Within PBEsol, Pu2SOCl2 (space group P-4m2) is found to have a density of 8.185 g cm⁻³, a mean nearest-neighbour distance of 2.692 Å, a unit-cell edge length a of 4.418 Å, a c-axis lattice parameter of 6.311 Å and a mean first-shell distance ⟨R⟩ for the Cl site of 2.896 Å.

Cs3 Na1 S4 (space group Immm, orthorhombic) was studied in PBEsol (remark: without LO-TO splitting), where its maximum zone-center phonon frequency (no LO-TO splitting) equals 477 cm⁻¹.

Within PBEsol, CoPd5 (space group P-6m2) (remark: doubtful) is found to have a MCA energy (positive for easy-axis anisotropy) of 0.046 meV atom⁻¹, a magnetocrystalline anisotropy energy per unit volume (positive values favor an easy axis) of 0.530 MJ/m³ and a μ_orb of the most magnetic element of 0.108 μ_B.

Within PBEsol, C1 Co2 Mg1 Ru1 (space group P4/mmm, tetragonal) is found to have an atomic volume of 11.3 Å³/atom.

Within SOGGA11, Ce1 In1 Rh1 (space group P-62m, hexagonal) (-1.5% biaxial strain in the (0001) plane) is found to have an atomic volume of 21.7 Å³/atom.

Within PBEsol, In2 S8 Zn5 (space group I-4m2, tetragonal) is found to have an incompressibility of 59 GPa.

RbLi2AsCl6 (space group R-3) was studied in mBEEF, where its formation energy equals -1.60 eV/atom.

N1 V2 Zr1 (space group P4/nmm, tetragonal) was studied in HSE12s, where its calculated band gap equals 0.00 eV.

Within r2SCAN, Ga4 Nb3 O16 Ta1 (space group C2, monoclinic) (-1.2% uniaxial strain along [001]) (remark: doubtful) is found to have a harmonic average of the effective mass of holes over crystal directions of 2.079 m_0.

Mo1 Se4 Ti1 (space group C2/m, monoclinic) was studied in r2SCAN+rVV10, where its average DOS within approximately ±0.2 eV of the Fermi level equals 0.580 states/eV per atom.

Within r2SCAN, SrCu2Se4 (space group I41/a) (+3.6% biaxial strain in the (001) plane) is found to have a strain-induced change in total energy of 8.828 meV atom⁻¹ and an avg. in-plane stress (+ = tension) of 1.557 GPa.

Cr1 I6 Mn2 (space group C2/m, monoclinic) was studied in BEEF-vdW, where its magnetic moment equals 1.56 μ_B/atom.

Within LDA+U, Lu3 O8 (space group P-62m, hexagonal) (remark: without LO-TO splitting) is found to have a maximum zone-center phonon frequency (no LO-TO splitting) of 525 cm⁻¹.

Hg1 Te7 Zn6 (space group I-4m2, tetragonal) was studied in Stillinger-Weber (force field), where its atomic volume equals 29.1 Å³/atom.

ErAl2 (space group Fd-3m) (+2.4% biaxial strain in the (001) plane, other dimensions held) was studied in PBEsol, where its calculated band gap equals 0.00 eV.

Ga1 Mo1 Rh6 (space group P4/mmm, tetragonal) (+1.2% uniaxial strain along [100]) was studied in r2SCAN, where its average DOS within approximately ±0.2 eV of the Fermi level equals 0.618 states/eV per atom, its strain-induced change in total energy equals 2.297 meV atom⁻¹ and its uniaxial stress (tension positive) equals 4.268 GPa.

Within r2SCAN+D3(BJ), C16H6Cl2N4 (space group P21/c, monoclinic) is found to have a frequency of the lowest Γ-point optical mode (negative values denote imaginary frequencies) of 16.88 cm⁻¹.

Fe2 Mn1 Pd5 Pt2 (space group P4mm, tetragonal) (on the lattice of MnFe2Pt2Ni5) was studied in vdW-DF2, where its magnetic moment equals 1.02 μ_B/atom.

Within r2SCAN, Co4 Cr1 Ga3 (space group P4/mmm, tetragonal) (at 16 GPa) is found to have a calculated band gap of 0.00 eV.

Co1 Ga1 Ni2 (space group P4/mmm, tetragonal) (-1% biaxial strain in the (001) plane) was studied in LDA (VWN), where its average DOS within approximately ±0.2 eV of the Fermi level equals 1.204 states/eV per atom, its average Fermi velocity equals 1.948 10⁵ m/s, its spin polarization ratio near the Fermi energy equals -66.33 % and its largest local magnetic moment (spin contribution) equals 1.195 μ_B.

Within r2SCAN, Ba1 In1 Ni4 O7 (space group F-43m, cubic) is found to have a formation energy of -1.45 eV/atom.

ZnSi2O5 (space group C2/c) was studied in HSE06, where its calculated smallest valence-to-conduction band gap at the same k-point equals 5.864 eV.

Within HSE06, Ga4As3Sb (space group P-4m2) is found to have a calculated band gap of 0.99 eV. In experiments on GaAs0.75Sb0.25 (alloy, F-43m), the band gap is 1.08 eV (film, 300 K, photoemission).

Within rVV10, C3H3BrN2O3 (space group P21/m, monoclinic) (+1% biaxial strain in the (100) plane, other dimensions held) is found to have a strain-induced change in total energy of 0.302 meV atom⁻¹ and an avg. in-plane stress (+ = tension) of 0.393 GPa.